PBEsol predicts that NaBrF [I4/mmm, #139] has a V/N of 19.2 Å³ per atom. SCAN gives CsLaTa₂O₆ [Fm3̄m, #225] a N(E) within ~0.2 eV of E_F of 0.292 states/eV per atom. WC gives Ca₂CdH₆ [I4/mmm, #139] (remark: without LO-TO splitting) a maximum zone-center phonon frequency (no LO-TO splitting) of 1377 cm⁻¹. PBEsol predicts that C₄H₇BrINTe₂ [Cc, #9] (uniaxial strain ε = +2% along [001]) has a directionally averaged hole effective mass (harmonic mean) of 2.435 m_0, a strain energy per atom of 0.233 meV/atom and an applied uniaxial stress (σ > 0 for tension) of 0.203 GPa. r²SCAN predicts that ScMn₂In₄ [I4/mmm, #139] has a bulk elastic modulus of 59 GPa. PBEsol predicts that CaCdCu₄O₆ [Pmm2, #25] has a V/N of 11.9 Å³ per atom. MS-B86bl gives Sr₂CuGa [R3m, #160] (remark: doubtful: it includes the strain energy of another functional's geometry) an E_form of -0.24 eV atom⁻¹. PBEsol gives FeCo₈ [I4/mmm, #139] a V/N of 10.5 Å³ per atom. r²SCAN predicts that V₄GaC₂As [P6̄m2, #187] has a V/N of 11.8 Å³ per atom. PBEsol predicts that HfNi₄Li [F4̄3m, #216] has an E_form of -0.36 eV atom⁻¹. r²SCAN+D3(BJ) gives C₂N₂S [Pbca, #61] a m_e* of 1.61 m_0. r²SCAN predicts that TaRh5 [Cmmm] has a N(E) within ~0.2 eV of E_F of 0.746 states/eV per atom.